DFT results

With r2SCAN+rVV10//rev-vdW-DF2, we obtain for the elementary step acac* + CH3OH* -> Hacac* + CH3O* on the Rh(111) surface (Hacac: acetylacetone (enol), acac: acetylacetonate) (remark: the same calculation in rev-vdW-DF2 missed its lab check; a lower minimum lies just before the saddle; the slab's lower magnetic state isn't used) an activation barrier from the separately adsorbed reactants of 0.20 eV. With r2SCAN+rVV10, we obtain for a single W adatom on one layer of pseudomorphic Ag on Ru(0001) (remark: the added element's arrangement is assumed) a distance to the nearest Ag atom (at the easiest hop's saddle) of 2.71 Å, a height above the clean surface's outermost atom (at the easiest hop's saddle) of 2.21 Å, a Bader charge (at the easiest hop's saddle) of 0.28 e and a magnitude of its Hirshfeld spin moment (at the easiest hop's saddle) of 4.26 μB. With HSE06 ΔSCF on r2SCAN geometries, we obtain for an In atom (with a share of the trapped electrons; neighbours O at 2.11, 2.17, 2.17, 2.37 and 2.41 Å; nearest metal In at 2.70 Å; 3.04 Å from the defect) at interstitial H (charge -1; as a hydroxyl; nearest metals In at 2.6 Å, In at 2.7 Å, Ga at 2.8 Å, In at 2.8 Å and In at 3.0 Å) in amorphous In-Ga oxide (In:Ga = 1:1) (remark: not checked against measurements; a learned potential made the glass; the structure isn't a minimum in HSE06; metals trap two of the electrons, and in HSE06 such forms are almost never as stable as charge +1; includes a lasting rearrangement of the glass; without the cell's charged background, about 0.2 eV higher per unit of positive charge) a core-level In 3d binding-energy shift (relative to its element's mean in the defect-free film) of -0.73 eV. Calculations on polar orthorhombic (Pca21) HfO2 (clamped to the polar phase's (001) plane at +1% biaxial strain, in its own lowest orientation) with HSE06 on r2SCAN+rVV10 geometries (remark: not checked against measurements) yield an energy relative to the polar Pca21 film of -2.7 meV per formula unit. With harmonic transition-state theory on RPBE//rev-vdW-DF2, we obtain for the surface reaction TiBr4* + AlCl3* → AlBrCl3* + TiBr3* on the Al-terminated γ-TiAl(110) surface (remark: close to its periodic image, so may depend on the cell's size; further bonds break past the saddle) a log10 of the forward rate constant in s⁻¹ (200 °C, per site at unit coverages) of 0.4, a log10 of the forward rate constant in s⁻¹ (300 °C, per site at unit coverages) of 2.4 and a log10 of the forward rate constant in s⁻¹ (400 °C, per site at unit coverages) of 3.9. With rev-vdW-DF2, we obtain for C2 adsorbed on Al-terminated Al3Ti(110) a net Bader charge on the adsorbate of -2.99 e, a work function change on adsorption (one adsorbate per 1.4 nm²) of 0.10 eV and a highest harmonic wavenumber of the adsorbate of 1147 cm-1. With RPBE, we obtain for scandium trialuminide (space group Pm-3m) (L12 structure, in tension along [111], other stresses relaxed) (remark: the same calculation in r2SCAN missed its lab check) an ideal tensile strength (first peak of the true stress) of 13.6 GPa. With HSE06 (relaxed in HSE06), we obtain for a single F-for-O substitution in an amorphous oxide with cation composition In:Ga:Zn = 5:1:3 (at an O site originally bonded to Zn at 2.06 Å, In at 2.09 Å, In at 2.12 Å, In at 2.46 Å) (remark: a learned potential made the glass; not checked against measurements; one site in one model) a transition level below conduction band (+1/-1) of -0.85 eV. With transition-state theory on optB88-vdW//r2SCAN+rVV10, we obtain for the reaction N-H* + Hf(NEtMe)4 → N-Hf(NEtMe)3* + HNEtMe (Hf(NEtMe)4 = tetrakis(ethylmethylamido)hafnium) at a full inhibitor layer of acetic acid (bound by AcOH + NH2* → C2H3O2* + NH3; 4.3 per nm²) on a-Si3N4 with 4.3 NH2/nm² and 4.3 NH/nm² (1.16 nm² cell, gas at 10 Pa) (remark: not checked against measurements; crowded by its periodic images; its edge-sharing tetrahedra may be unusually reactive; one patch of a glass that a learned potential made; the slab has a lower form; with estimated vibrations) a log10 of the net rate per site in s⁻¹, ignoring competing reactions (150 °C) of -16.7, a log10 of the net rate per site in s⁻¹, ignoring competing reactions (250 °C) of -14.8 and a log10 of the net rate per site in s⁻¹, ignoring competing reactions (350 °C) of -13.5. With PBE0-D3(BJ)//ωB97X-D3(BJ), we obtain for dissociative ionization of gas-phase GeClBr by electron impact to give GeBr⁺ + Cl + 2e⁻ (remark: not checked against measurements) a thermochemical threshold energy at 0 K of 11.37 eV. With DFT-LDA, we obtain for rutile TiO2 with 2 Al for Ti and 1 O vacancy in 8 formula units (lowest arrangement found, stress-free, space group Cm, the ideal rutile cell's axes a ≤ b, single domain at 0 K and fixed strain) (remark: the same calculation in r2SCAN+rVV10 missed its lab check; a lower form of the rutile cell exists; undoped rutile TiO2 comes out much too soft) a lowest principal static permittivity of 27.8, a middle principal static permittivity of 34.5 and a highest principal static permittivity of 67.5. With r2SCAN meta-GGA, we obtain for an In atom (bonded to 6 O at 2.12 to 2.35 Å) in amorphous In-Ga-Zn oxide (In:Ga:Zn = 3:1:1) (defect-free, quenched sample 1) (remark: such values missed their lab check, which had only other elements; a learned potential made the glass) a quadrupole coupling C_Q of ¹¹⁵In of -118 MHz and a field-gradient asymmetry η of 0.76. With ωB97M-V//ωB97X-D3(BJ), we obtain for the dissociative attachment process e + FeOCl → O + FeCl⁻ in the gas phase (remark: not checked against measurements; unsure, as CCSD(T) disagrees; a ground state's spin is unsure) a thermochemical threshold energy at 0 K of 2.67 eV. With r2SCAN-D4//ωB97X-D3(BJ), we obtain for the gas-phase ion-pair formation e⁻ + Al(iPr)Cl → AlCl⁻ + iPr⁺ + e⁻ (remark: not checked against measurements) a thermochemical threshold energy at 0 K of 8.24 eV. With PBEsol (partly with r2SCAN force constants) + T-matrix and Boltzmann transport, we obtain for an As-for-In substitution in indium nitride (charge +2, no free-carrier scattering, 1e20 defects/cm³, averaged over directions) (remark: the same calculation in r2SCAN missed its lab check on dopants that give free carriers; the defect's scattering is probably a little low; the host's gap nearly or wholly closes in this functional) a lattice thermal conductivity at 200 K of 91.5 W/(m K), a lattice thermal conductivity at 400 K of 46.5 W/(m K) and a lattice thermal conductivity at 600 K of 31.6 W/(m K). Calculations on the third transition state in the aqueous cleavage of the Si-O bond of Si(OH)2F-OSi(OH)3 (a cluster model of SiO2) by water (helped by NH3) (3 further explicit waters, etchant at 1 mol/L, associative path; at this point: Si-O breaks) with ωB97M-V/SMD//B3LYP-D4 yield a Si-O Wiberg bond order (bond to the leaving group) of 0.23, an intrinsic atomic orbital charge on the central Si of 1.94 e and an intrinsic atomic orbital charge on the leaving O of -1.04 e. Calculations on a C dangling bond (backed by three C, a C on a Si site of the top layer) near the interface of SiO2 on the polar faces of 4H-SiC (model 4) (0.9 Å into the 4H-SiC from interface 1, the Si face, (0001), of 4H-SiC against SiO2, total charge 0, reaction: C-H + HF → C-F + H2) with r2SCAN+rVV10 + transition-state theory with a kT/h prefactor (remark: one path at one site in one model; an end point may not be fully relaxed; more than one step, with one saddle converged; a lower spin state wasn't relaxed; not checked against measurements) yield a log10 of the zero-point-corrected forward rate per second (at 125 °C) of -32.9, a log10 of the zero-point-corrected forward rate per second (at 400 °C) of -13.9, a log10 of the zero-point-corrected reverse rate per second (at 125 °C) of -23.9 and a log10 of the zero-point-corrected reverse rate per second (at 400 °C) of -8.6. With ωB97M-V//ωB97X-D3(BJ), we obtain for the gas-phase ion-pair formation e⁻ + PPhCl2 → PPhCl⁺ + Cl⁻ + e⁻ (remark: not checked against measurements) a thermochemical threshold energy at 0 K of 7.16 eV. Calculations on In2O3 (cubic, Ia-3) with a substitutional W content of 9.5×10²⁰/cm³ (3.12% of In lattice sites) (periodic array of neutral dopants, site beside 6 O, at the undoped r2SCAN lattice, site symmetry 2, no spin-orbit coupling) with LAK on r2SCAN geometries (remark: not checked against measurements; another form is close in energy, and other methods may prefer it) yield a dopant scattering potential for electrons (rms matrix element times cell volume, between states 0.62 Å⁻¹ apart and 1.21 eV from the band edge) of 38 eV Å³. With r2SCAN on HSE06 geometries, we obtain for interstitial Co in 4H-SiC (space group P63mc) (4H polytype, charge 0, spin 1/2, about Cs symmetry, nucleus: Co with 4 C at 1.94 to 2.03 Å and 6 Si at 2.20 to 2.32 Å, part of the defect and with the most spin) (remark: this charge is never the stable one) a net spin on the atom (in its Voronoi cell) of 0.737 electrons. Calculations on wurtzite AlN with Zr on 6.25% of the cation sites and compensating vacancies on 2.08% of the cation sites ((0001) film at 0% biaxial strain, one quasi-random Al44Zr3N48 cell) with DFT-LDA (remark: not checked against measurements) yield a static permittivity perpendicular to c (at fixed strain) of 8.69 and a static permittivity along c (at fixed strain) of 12.25. With r2SCAN+rVV10, we obtain for FNO adsorbed on the hydroxylated α-Al2O3 (0001) surface (15.3 bridging OH nm⁻²) (coverage 0.73 per nm², intact) a shortest hydrogen bond (O-H···F, from the surface's H to the acceptor) of 1.80 Å, a largest change in F-N bond length on adsorption of 0.203 Å and a largest change in N-O bond length on adsorption of -0.013 Å. With HSE06 hybrid DFT, we obtain for a Si dangling bond (backed by two Si and one O) with added CH3 near the interface of HfO2/SiO2 on Si(001) (0.6 Å into the Si from interface 1, the upper (001) face of Si against SiO2) (remark: one site in one model; the site was built around H, so may be tight; a lower structure may be missing; not checked against measurements) a binding energy (positive if bound) relative to a free CH3 radical (charge 0 before and after) of 2.74 eV, a binding energy (positive if bound) relative to a free CH3 radical (Fermi level at the VBM of Si) of 2.34 eV, a binding energy (positive if bound) relative to a free CH3 radical (Fermi level at mid-gap of Si) of 2.74 eV and a binding energy (positive if bound) relative to a free CH3 radical (Fermi level at the CBM of Si) of 2.74 eV. Calculations on an O atom (bonded to 2 In and 1 Ga; 3.43 Å from the defect) at interstitial H (charge +1; as a hydroxyl; nearest metals Ga at 2.4 Å, Ga at 2.5 Å, Ga at 2.6 Å, Ga at 2.6 Å and In at 2.7 Å) in amorphous In-Ga-Zn-O (In:Ga:Zn = 1:4:1) with HSE06 on r2SCAN geometries (remark: such values missed their lab check; a learned potential made the glass; the sign means little, as η is near 1) yield a quadrupole coupling C_Q of ¹⁷O of -4.43 MHz.